Simulation summary

Q: What does PBEsol give for Co₃Ni₄Zn (I4/mmm, no. 139)?
A: The phonon-limited resistivity at 300 K along the best direction is 3.96 μΩ cm, the mean spin polarisation of a current that phonons alone scatter is 87 %, the size of the mean spin polarisation of a current that phonons alone scatter is 87 % and the largest spin polarisation along any direction of a current that phonons alone scatter is 87 %.

Q: What does PBEsol give for Co₇Ni₈Ga (I4/mmm, no. 139)?
A: The phonon-limited resistivity at 300 K along the best direction is 3.51 μΩ cm, the mean spin polarisation of a current that phonons alone scatter is 92 %, the size of the mean spin polarisation of a current that phonons alone scatter is 92 % and the largest spin polarisation along any direction of a current that phonons alone scatter is 92 %.

Task: estimate the PBEsol result for TiNbMn₂Ni₄Sb₄ (I4̄, no. 82).
Answer: phonon-limited resistivity at 300 K along the best direction 53.62 μΩ cm, mean spin polarisation of a current that phonons alone scatter -55 %, size of the mean spin polarisation of a current that phonons alone scatter 55 % and largest spin polarisation along any direction of a current that phonons alone scatter 84 %

Q: What does PBEsol give for NiBe₄Zn (F4̄3m, no. 216)?
A: The phonon-limited resistivity at 300 K along the best direction is 10.73 μΩ cm, the ratio of the highest to the lowest resistivity by direction is 1.00, the phonon-limited resistivity at 77 K by Ziman's formula is 0.77 μΩ cm, the rise of the phonon-limited resistivity with temperature at 300 K is 0.467 % per K, the Drude lifetime of the electrons at 300 K is 29.4 fs and the plasma energy in PBEsol is 3.94 eV.